Computed values

Compound	Symmetry	System	Method	Remark	Result
Co2Fe0.75Zr0.25Al	Fm-3m	configurationally random alloy	DFT-r2SCAN	-	mixing energy 45.1 meV/atom; interaction parameter 0.961 eV per shared site; net spin moment 1.00 μB/atom; density 7.27 g/cm³; volume above Vegard's law 0.0 %
Sr2CN2Cl2	C2/m	Co on the Sr site, in the growth that favours it most	r²SCAN with HSE06 band edges	further charges may be stable	formation energy with Fermi level in mid gap 3.48 eV
SrGa2O4 (strontium gallate)	P21/c	Li on the Sr site, site 4e at 0.46 0.74 0.15	DD-RSH-CAM	-	transition level above valence band (0/-1) 2.59 eV; transition level below conduction band (0/-1) 4.35 eV
ErNaO2	C2/c	Na-site vacancy, site 4e at 0 0.06 0.25, in the growth that favours it most	r²SCAN with HSE06 band edges	further charges may be stable	formation energy with Fermi level at valence band top (charge +1) 2.90 eV; formation energy with Fermi level at valence band top (charge 0) 2.18 eV; formation energy with Fermi level at valence band top (charge -1) 3.24 eV
ZrHfCa2O6	P21/c	Al on the Zr site	r²SCAN with HSE06 band edges	-	transition level above valence band (0/-1) 1.25 eV; transition level below conduction band (0/-1) 4.61 eV
LuO2H2Br	P21/m	-	r²SCAN+rVV10	-	layer spacing in the crystal 6.60 Å; shortest contact between layers 2.62 Å
BaTi5O11	P21/c	Ti vacancy, site 4e at 0.49 0.17 0.07	r²SCAN with HSE06 band edges	-	transition level above valence band (+2/0) 1.00 eV; transition level below conduction band (+2/0) 3.28 eV; transition level above valence band (0/-1) 1.45 eV; transition level below conduction band (0/-1) 2.84 eV
Pt4AlSi3	Pm	(100) surface, ending in Si over 2 Pt and, on the other side, ending in Si over 2 Pt, Si and Al	DFT-r2SCAN	-	mean surface energy 1.88 J/m²; mean tensile surface stress averaged over directions 2.8 N/m
zinc-blende InP	F-43m	P on In's site next to a vacancy of In	DFT-HSE06	P_In–v_In(+1) can rearrange into a lower defect; P_In–v_In can rearrange into a lower defect	transition level above valence band (+1/0) 0.26 eV; transition level below conduction band (+1/0) 1.09 eV
Zr3Ti2Ga3	P63/mcm	(10-11) surface, ending in half a plane of Zr over TiGa, ZrGa, TiGa and 2 Zr	DFT-r2SCAN	-	surface energy 1.96 J/m2
(01-12)-oriented calcite-type scandium orthoborate surface	-	terminated by half a layer of BO, with O beneath	DFT-r2SCAN	-	surface energy 1.13 J/m2
monoclinic HfO2	P21/c	Lu on Hf's site next to Mg on Hf's site	PBE0	the host may rearrange around Lu_Hf–Mg_Hf(+1); the host may rearrange around Mg_Hf(+1)	binding energy (positive if they attract) (Lu_Hf(0) + Mg_Hf(+1) → Lu_Hf–Mg_Hf(+1)) 0.58 eV
α-quartz silicon(IV) oxide	P3221	Na interstitial defect adjacent to Hf on the Si site	DFT-r2SCAN	the host may rearrange around Hf_Si–Na_i(-1)	metastable transition level above valence band (0/-1) 5.02 eV
VK3O3S	P21/m	H interstitial defect	DFT-HSE06	-	transition level above valence band (+1/0) 2.30 eV; transition level below conduction band (+1/0) 2.04 eV
(100)-oriented Ba2CdH6P4O16 surface	P21/c	terminated by HO (out of HO2), with H, half a layer of O, half a layer of O, P, O (out of HO2) and H beneath, from the bulk band edges	DFT-r2SCAN	-	electron affinity 2.39 eV
X1-lutetium orthosilicate	-	Si self-interstitial	r²SCAN with HSE06 band edges	-	unpaired electrons (charge +4) 0.00; unpaired electrons (charge +2) 0.00; unpaired electrons (charge +1) 1; unpaired electrons (charge 0) 0.00; unpaired electrons (charge -1) 1; unpaired electrons (charge -2) 0.00